{"compound": "amorphous ternary oxide containing indium and zinc in a mole ratio of 2 to 1", "system": "O atom (bonded to 2 In and 2 Zn; 3.64 Å from the defect) at interstitial H (charge -1; as H on metal; nearest metals In at 1.9 Å, In at 2.0 Å, Zn at 2.5 Å, Zn at 2.8 Å and In at 3.0 Å)", "method": "HSE06 on r2SCAN geometries", "remark": "such values missed their lab check; a learned potential made the glass; usually not the lowest form at this charge", "quadrupole coupling C_Q of ¹⁷O [MHz]": -2.02}
{"compound": "amorphous ternary oxide containing gallium and zinc in a mole ratio of 5 to 1", "system": "O atom (bonded to 3 Ga; to 2 Ga without the defect; 3.96 Å from the defect) at interstitial H (charge -1; as a hydroxyl; nearest metals Ga at 2.2 Å, Zn at 2.5 Å, Ga at 2.5 Å, Ga at 2.7 Å and Ga at 3.1 Å)", "method": "LAK on r2SCAN geometries", "remark": "such values missed their lab check; a learned potential made the glass; metals trap two of the electrons; includes a lasting rearrangement of the glass", "quadrupole coupling C_Q of ¹⁷O [MHz]": 4.82}
{"compound": "amorphous ternary oxide containing indium and gallium in a mole ratio of 1 to 5", "system": "O atom (bonded to 1 In and 2 Ga; 2.98 Å from the defect) at an O vacancy holding one H (charge +1; as H on metal; the missing O was bonded to 4 Ga; nearest metals Ga at 1.9 Å, Ga at 2.1 Å, Ga at 2.5 Å, Ga at 2.7 Å and Ga at 3.0 Å)", "method": "LAK on r2SCAN geometries", "remark": "such values missed their lab check; a learned potential made the glass; the structure isn't a minimum in HSE06; includes a lasting rearrangement of the glass", "quadrupole coupling C_Q of ¹⁷O [MHz]": 6.38}
{"compound": "amorphous ternary oxide containing gallium and zinc in a mole ratio of 1 to 2", "system": "O atom (bonded to 2 Ga and 2 Zn; 3.01 Å from the defect) at an O vacancy holding two H (charge +2; as one H on metal and a hydroxyl; the missing O was bonded to 4 Zn; nearest metals Zn at 1.8 Å, Zn at 1.9 Å, Zn at 2.1 Å, Zn at 2.4 Å and Zn at 3.4 Å)", "method": "HSE06 on r2SCAN geometries", "remark": "such values missed their lab check; a learned potential made the glass", "quadrupole coupling C_Q of ¹⁷O [MHz]": -3.85}